- amorphous indium gallium zinc oxide with an atomic ratio of In:Ga:Zn = 1:4:1, O atom (neighbours Ga at 1.80 Å (which has 3 O), Ga at 1.95 Å (5 O), Zn at 1.95 Å (4 O); 2.7 Å from the defect) at an O vacancy (charge +2; the missing O was bonded to 1 In, 1 Ga and 1 Zn; nearest metals Ga at 2.4 Å, Zn at 2.6 Å, In at 2.6 Å, Ga at 2.8 Å and Ga at 2.9 Å), 1 eV broadening applied, energy calibrant: measured ZnO peak: r2SCAN with half a core hole (remark: not checked against measurements; a learned potential made the glass) σ_peak (O K-edge absorption, 1st of 4 peaks) 0.99 Mb, O K-edge XAS intensity at the top of peak 2 of 4 (as a cross section) 0.98 Mb, O K-edge XAS peak height (absolute cross section, 3rd of 4 peaks) 0.88 Mb, O K-edge absorption cross section at the 4th of 4 peaks 0.55 Mb
- AlN, Zr-Zn pair (Zr(Al)–Zn(Al)), charge +1, spin 1/2, about Cs symmetry, nucleus: N with 3 Al at 1.90 Å and 1 Zn at 2.18 Å, with the most spin: r2SCAN on HSE06 geometries (remark: in a test radical the isotropic part was over 25% off the all-electron value) a_iso(¹⁴N) 31.3 MHz, dipolar hyperfine coupling T of ¹⁴N (A∥ = A_iso + 2T) 25.8 MHz
- amorphous ternary oxide containing gallium and zinc in a mole ratio of 1 to 1, O atom (bonded to 2 Ga and 1 Zn at 1.83 to 1.99 Å), quenched, defect-free, sample ID 6: r2SCAN with semicore states (remark: such values missed their lab check; a learned potential made the glass) nuclear quadrupole coupling constant C_Q of ¹⁷O 5.92 MHz
- bare GaN(10-10) surface, reaction NH3(g) → NH2* + H* (dissociative adsorption; NH2 goes to the Ga atom and H to the N atom) at two top atoms that face each other across a trough (bare Ga and bare N), surface cell area 1.32 nm²: ωB97M-V//r2SCAN+rVV10 (remark: r2SCAN+rVV10 missed its lab check on barriers) activation energy from the adsorbed state 0.29 eV, apparent barrier referenced to separated reactants -1.33 eV, reverse barrier height E_b,rev 0.38 eV
- hydroxylated monoclinic HfO2(-111), with 2.3 terminal OH and 2.3 bridging OH per nm², N atom (bonded to 2 C and Si, and to Hf of the surface) of intact adsorbed SiH3(NMe2), coverage 0.76 per nm²: PBEsol ΔSCF on r2SCAN+rVV10 geometries (remark: not checked against measurements) core-level N 1s binding-energy shift (relative to N bonded to 2 C and Si in gaseous SiH3(NMe2)) -1.07 eV
- alpha-Al2O3 in R-3c, Pd on Al's site, charge -2, spin 1/2, about C1 symmetry, nucleus: Al with 6 O at 1.82 to 2.07 Å, 2.8 Å from the atom with the most spin: HSE06 (remark: the isotropic part lacks core polarization) ²⁷Al principal hyperfine constant A_ii (smallest in magnitude) -1.90 MHz, intermediate-magnitude principal value of the ²⁷Al hyperfine tensor -4.14 MHz, largest-magnitude principal value of the ²⁷Al hyperfine tensor -4.27 MHz
- 1T-HfS2 in P-3m1, Bi on Hf's site: HSE06 (remark: may be too shallow; a less sure level; this method missed its lab check on levels) zero-phonon line for electron capture in charge state 0 1.56 eV, lattice reorganization energy λ (e⁻ capture, initial q = 0) 0.30 eV, mean energy of the phonons coupled to electron capture by a center of charge 0 32 meV, lower bound on the Huang–Rhys factor S for electron capture in charge state 0 9.3, classical barrier for nonradiative electron capture in the 0 charge state 1.33 eV, PL peak position for radiative electron capture by the 0 charge state 1.26 eV
- OH on a-Si3N4 with 4.3 F and 4.3 NH per nm², 0.86 intact molecules per nm²: r2SCAN+rVV10 (remark: one small patch, and a learned potential made the glass; the surface is metastable, as it has a lower form; a bond of the surface opens) length of the shortest adsorbate-to-surface O-Si bond 1.63 Å, largest change in O–H bond distance upon adsorption -0.013 Å
- Ta2AlC in P63/mmc, Zr migration by the vacancy mechanism, starting from Zr on Al's site and a vacancy of Al, whose lowest pair has Zr moved to Ta's site: RPBE on r2SCAN geometries (remark: not checked against measurements; the host rearranges differently round the pair and the lone vacancy) solute–vacancy binding energy (positive = attractive) 0.19 eV
- amorphous InGaZnO4 with a surface OH density of 6.9 nm⁻², band of the bend of OH bonded to Ga and In (mixed with the bend of OH bonded to two Zn; the 3rd highest in wavenumber of 3 such; one mode per cell) at the reacting site after the step O-H* + AlMe3 → O-AlMe2* + CH4, 1.2 nm² supercell: rev-vdW-DF2 (remark: such values missed their lab check in r2SCAN+rVV10; one small patch, and a learned potential made the glass; the product may have lower forms) harmonic vibrational frequency 727 cm^-1
- hydrogen adatom on the (321) face of molybdenum with a pre-existing adlayer of 1.8 2,4-pentanedionate ligands per nm², 1.67 nm² cell, acac: acetylacetonate: rev-vdW-DF2 (remark: this method missed its lab check on clean surfaces; the layer has a lower arrangement that the search missed) E_f [reference species: H2(g)] -0.94 eV
- zinc blende Al0.67Sc0.33N with Mg on 2.08% of the cation sites and Si on 2.08% of the cation sites, stress-free, one quasi-random Al30Sc16SiMgN48 cell: r2SCAN+rVV10 mean Bader charge on Al atoms 2.48 e, mean Bader charge on Sc atoms 1.86 e, mean Bader charge on Mg atoms 1.69 e, mean Bader charge on Si atoms 3.12 e, mean Bader charge on N atoms -2.27 e